| Compound | Symmetry | System | Method | Remark | Result |
|---|---|---|---|---|---|
| triclinic Pt2Au2Cu3 | P-1, No. 2 | neutral Pt_{Au}, 28 atoms/cell | HSE06 | - | DOS within ~0.4 eV of EF 0.294 states/eV per atom |
| SrAg2Al2 | P4/nmm | - | r2SCAN | - | volume 22.0 Å³ per atom |
| monoclinic ScNiGa4 | P21/m, No. 11 | In_{Ga} (2-fold site), 1 out of 16 | r2SCAN | - | DOS within ~0.4 eV of EF 0.284 states/eV per atom |
| monoclinic InCuGa2O4 | C2/m, No. 12 | neutral V_{In}, 32 atoms/cell | TM | - | DOS within ~0.4 eV of EF 0.103 states/eV per atom |
| orthorhombic CaAg2SiSe4 | I222, No. 23 | (100)-oriented surface, 7.0-Å-thick slab | rev-vdW-DF2 | doubtful: it includes the strain energy of another functional's geometry | surface energy 0.32 J m⁻² |
| hexagonal HfAuAl | P63/mmc, No. 194 | - | r2SCAN | - | a-axis lattice constant 4.419 angstrom; unit-cell parameter c 6.328 angstrom |
| HfZrI4Cl2 | C2 | - | rev-vdW-DF2 | - | formation energy from the elements -1.45 eV atom⁻¹ |
| orthorhombic Mn2Pt5Zn | Pbam, No. 55 | (100)-oriented surface, 5.4-Å-thick slab | PBEsol | doubtful | DOS within ~0.2 eV of EF 0.736 states/eV per atom |
| Ga2SeS | Pmn21 | sheet, 2 layers | GW (G₀W₀@r2SCAN) | - | computed band-gap energy 3.28 eV |
| tetragonal CaCu8As4 | I4/m, No. 87 | - | SevenNet-0 (machine-learned potential) | - | c44 16.58 GPa; VRH Poisson's ratio 0.402; longitudinal sound speed in the polycrystalline material 3.508 km/s; polycrystalline shear wave velocity 1.420 km/s; elastic Debye temperature θD 190.2 K |
| TaIr2Co | Ama2 | - | PBEsol+DMFT | - | largest screened d-shell local moment in the paramagnetic phase 0.262 μB; largest instantaneous d-shell magnetic moment 1.488 μB; m*/m_band 1.307 |
| trigonal MoVS3Se | P3m1, No. 156 | neutral v_{S} (site 3 of 6), 36-atom simulation cell, with respect to the elemental phases | r2SCAN+rVV10 | doubtful: it includes the strain energy of another functional's geometry | ΔEf 2.01 eV |
| tetragonal ordered Ca3Ga0.5Al0.5 | I4/mmm, No. 139 | (100)-oriented surface, 10.5-Å-thick slab | r2SCAN | - | DOS within ~0.2 eV of EF 0.759 states/eV per atom |
| YbAg2Si2 | I4/mmm | (100) surface, 4.1 Å film | HSE06 | - | work function 3.93 eV |
| TiTaWAl | - | (110) film, ca. 12 Å thick, outermost aluminum exchanged for silver | LDA | - | computed band-gap energy 0.00 eV |
| CrTi2NbN4 | P2/m | - | HSE06 | - | DOS within ~0.4 eV of EF 0.312 states/eV per atom; spin polarisation of the electronic states near the Fermi level -2.67 %; maximum local spin moment 2.452 μB |